- MoTiTe₄ in No. 10, lattice parameters set to HfTiTe₄ values: hybrid DFT (HSE06) net magnetic moment 0.39 μB/atom
- CrCo₅ in No. 38: MEAM (force field) elastic Debye temperature 419.8 K
- TaRhAl5 in P4/mmm, on the lattice of ZrRhAl5: HSEsol density of states within about 0.2 eV of the Fermi level 0.340 states/eV per atom
- BaTa₂As₂O₁₁ in No. 166, sheared by +4.5% between the [11̄00] and [112̄0] axes: DFT-PBEsol theoretical smallest direct gap 2.633 eV
- SrCoPdO₆ in No. 162: DFT (r2SCAN) volume 13.1 Å³/atom
- Mg₆Co₂Ag in No. 164: DFT (r2SCAN) density 3.828 g/cm³, mean distance to the nearest neighbour 2.745 Å, lattice constant a 4.651 Å, lattice constant c 8.603 Å, mean distance from the Co site to its 14 nearest neighbours 3.035 Å
- W2Ru5Al in Amm2: hybrid DFT (HSE06) theoretical band gap 0.00 eV
- WMoAs2Br2 in P3m1, -1% biaxial strain in the (0001) plane: vdW-DF mean electron effective mass 0.49 m_e
- CsCuTlBi in No. 160: MACE-MPA-0 (machine-learned potential) volume 35.9 Å³/atom
- LiBaAgHfS₄ in No. 112: MACE-MPA-0 (machine-learned potential) formation energy -1.37 eV/atom
- Au₄AgPd in No. 12: PET-MAD-S 1.6 (machine-learned potential) (remark: without LO-TO splitting) highest zone-center phonon frequency 155 cm-1
- C₆H₁₇PN₂O₅ in No. 2: DFT (r2SCAN) (remark: doubtful: it includes the strain energy of another functional's geometry) formation energy -0.63 eV/atom